Pb$_{2}$OClI (C2/m), nitrogen on the oxygen site, 1/6 substitution
functional: HISS
calculated HOMO-LUMO gap: 1.912 eV
net spin magnetization integrated over the cell: 1 μB
largest local spin magnetic moment μ$_{spin}$: 0.709 μB

CoUP$_{2}$(100) slab (P4/nmm), 7.3-Å-thick slab
functional: LDA
E$_{vac}$ − E$_{F}$: 4.2 eV

ordered TaWS$_{0.5}$Se$_{3.5}$ (Pm), neutral copper interstitial, simulation box of 24 atoms
functional: HSE06
density of states within about 0.4 eV of the Fermi energy: 0.303 states/eV per atom

V$_{2}$HfO$_{6}$ (C2/m), iron on the vanadium site, 1/6 substitution
functional: HSE06
a-axis length: 10.43 Å
cell length b: 3.379 Å
unit-cell parameter c: 7.075 Å
average of the 5 shortest interatomic distances from the doping site: 1.954 Å
ΔV$_{atom}$/V$_{atom}$: 0.981 %

SnZnCu$_{2}$SeTe$_{3}$(010) slab (Cm), 4.2-Å-thick slab
functional: PBEsol
surface energy σ: 0.4 J m⁻²

Ti$_{4}$C$_{3}$Bi (R$\bar{3}$m)
functional: MACE-MPA-0 (machine-learned potential)
remark: doubtful: the cell is unstable against strain in DFT
G$_{VRH}$: 109.8 GPa
Hill-averaged Young's modulus: 279.3 GPa
elastic stiffness c11: 371.1 GPa
elastic stiffness c12: 118.1 GPa
elastic stiffness c13: 117.7 GPa
elastic stiffness c33: 389.4 GPa

wolframite-type MoNiO$_{4}$, beryllium on the nickel site, 1/4 substitution
functional: r²SCAN+rVV10
remark: not the ground state
net spin magnetization integrated over the cell: 6 μB
largest local spin magnetic moment μ$_{spin}$: 1.652 μB

Zr$_{5}$HfN$_{5}$(100) slab (C2/m), 4.8-Å-thick slab
functional: r2SCAN
surface energy σ: 3.0 J m⁻²

Ga$_{2}$Te$_{5}$ (I4/m), chromium on the gallium site, 1/8 substitution
functional: r²SCAN+rVV10
net spin magnetization integrated over the cell: 3 μB
largest local spin magnetic moment μ$_{spin}$: 3.414 μB

AlBa$_{2}$(10$\bar{1}$0) slab (P$\bar{6}$2m), 15.2-Å-thick slab
functional: HSE06
calculated electronic band gap: 0.0 eV

CuNiLaCa (Amm2)
functional: rev-vdW-DF2
density of states within about 0.2 eV of the Fermi energy: 0.771 states/eV per atom
Fermi velocity averaged over the Fermi surface: 3.427 10⁵ m/s

Ti3Fe8Pt (P3m1), neutral Ti vacancy (next to 12 Fe, 3 Pt and 1 Ti), 36-atom cell
functional: r2SCAN
remark: doubtful
mean outward relaxation of the nearest neighbours around the defect: -0.018 Å
displacement d$_{max}$ of the most displaced host atom: 0.111 Å

CaGeO3 (C2/c), (001) surface, 10.7 Å film
functional: r2SCAN
calculated electronic band gap: 3.5 eV

Fe8Zn (I4/mmm)
functional: PBEsol
calculated electronic band gap: 0.0 eV

Sn$_{2}$GaAu$_{2}$(010) slab (Cmc2$_{1}$), 6.5-Å-thick slab
functional: MGGAC
remark: doubtful: the k-mesh, or the interpolation on it, may be too coarse
E$_{vac}$ − E$_{F}$: 4.4 eV

PdN$_{2}$O$_{6}$ (P2$_{1}$/c), 2D form, 2-layer slab
functional: rVV10
cleaving energy: 0.4 J m⁻²

Sn$_{5}$GeSe$_{6}$ (C2/m)
functional: MACE-MPA-0 (machine-learned potential)
min. optical phonon freq. at Γ (imag. as negative): -52.04 1/cm

wurtzite GaP, tantalum on the gallium site, 1/18 substitution
functional: HSE06
remark: doubtful: it includes the strain energy of another functional's geometry
substitutional energy: 2.1 eV

Ba$_{2}$Ca$_{2}$SbBiS(100) slab (I4mm), 5.2-Å-thick slab
functional: rev-vdW-DF2
calculated minimum direct band gap: 1.096 eV

PtCo$_{2}$Fe$_{2}$ (R3m), neutral platinum-on-iron antisite (next to 6 Co and 6 Fe), pure-element reservoirs, 35-atom supercell
functional: PBEsol
E$_{f}$: -0.7 eV

TiCsTe$_{2}$(001) slab (C2/c), 8.8-Å-thick slab
functional: HSE06
surface energy σ: 0.4 J m⁻²

WMo2Se3Te3 (Cm), sheet, 2 layers
functional: r²SCAN+D3(BJ)
remark: doubtful
valence band maximum below the vacuum level: 4.8 eV

Pd$_{2}$Ni$_{4}$Co$_{6}$Fe$_{3}$ (Cm)
functional: MACE-MPA-0 (machine-learned potential)
Θ$_{D}$ (elastic): 433.0 K

anti-CdI2-type Ti$_{2}$O, niobium on the titanium site, 1/18 substitution
functional: PBEsol
substitutional energy: 1.1 eV

Pb$_{3}$O$_{4}$ (Pbam), tellurium on the lead site (site 1 of 2), with 8.33% tellurium
functional: LDA
calculated largest gap near E$_{F}$: 0.945 eV
calculated HOMO-LUMO gap: 0.945 eV
measured: undoped Pb3O4 (red lead, P42/mbc): band gap 2.14 eV

InMnCsCl$_{6}$(11$\bar{2}$0) slab (P312), 13.1-Å-thick slab
functional: r²SCAN+rVV10
calculated electronic band gap: 2.8 eV

Al$_{8}$CuAgW$_{2}$ (P312), neutral tungsten vacancy (next to 9 Al and 3 Cu), simulation box of 36 atoms
functional: r²SCAN+SOC
density of states within about 0.4 eV of the Fermi energy: 0.447 states/eV per atom

In$_{2}$Mg (P$\bar{6}$2m)
functional: PBEsol
remark: doubtful
density of states within about 0.2 eV of the Fermi energy: 0.455 states/eV per atom

Cu$_{4}$RhSc (F$\bar{4}$3m), lutetium on the scandium site, 1/4 substitution
functional: r²SCAN+SOC
density of states within about 0.4 eV of the Fermi energy: 0.588 states/eV per atom

Cu$_{3}$Mg$_{2}$P (P6$_{3}$/mmc)
functional: PBEsol
volume per atom: 14 Å³/atom

In$_{3}$ScY$_{2}$Se$_{6}$(010) slab (C2/m), 12.0-Å-thick slab
functional: HSE06
surface energy σ: 0.6 J m⁻²

Hf$_{3}$C$_{2}$N(10$\bar{1}$0) slab (P$\bar{3}$m1), 8.4-Å-thick slab
functional: r2SCAN
E$_{vac}$ − E$_{F}$: 4.5 eV